DFT-r2SCAN run on HfTi₄B₄C₃ (space group No. 164) finished: bulk modulus = 251 GPa
r²SCAN+rVV10 run on PdSeS (space group No. 19) finished: volume = 21 Å³ per atom
r²SCAN+rVV10 run on PbSn2PoTe2 (space group Pnma) finished: density = 7.51 g/cm³, energy above competing phases = 32 meV/atom, cohesive energy = 3.19 eV/atom
r²SCAN+rVV10 run on K2ThCl6 (space group Pbcn) finished: net moment = 0.0 μB per atom
HSE06 with spin-orbit coupling run on SnGeTe2 (space group Cm) finished: computed band gap = 0.5 eV
r²SCAN+U run on Sr₄Cu₂O₇ (space group No. 14) finished: share of the heat-carrying phonons' scattering that is by four-phonon collisions at 300 K by the Boltzmann equation in r2SCAN+U = 7.0 %
DFT-r2SCAN run on Sc₇ZrO₄ (space group No. 160) finished: resistivity at 300 K of a square wire 8 nm wide in r2SCAN = 150.7 μΩ cm
strained cells' levels (r²SCAN, without spin-orbit coupling) run on LaCuTeSe (space group P21/c) finished: holes' deformation potential = 0.9 eV
r²SCAN with the gap of HSE06, with independent particles run on zinc-blende GeSi finished: highest principal refractive index at 1550 nm = 3.48
DFT-r2SCAN run on TiOsIr₂ (space group No. 123) finished: bulk modulus = 323 GPa
DFT-r2SCAN run on PtSnO₄ (space group No. 18) finished: net moment = 0.0 μB per atom
Boltzmann transport with scattering in proportion to the density of states (r²SCAN's bands fitted to HSE06's, with spin-orbit coupling) run on PtI2 (space group R-3), temperature: 600, bands: hse06, doping: 21 finished: Seebeck coefficient with 10²¹ electrons per cm³ at 600 K, with scattering in proportion to the density of states = 15 μV/K, Seebeck coefficient with 10²¹ holes per cm³ at 600 K, with scattering in proportion to the density of states = 181 μV/K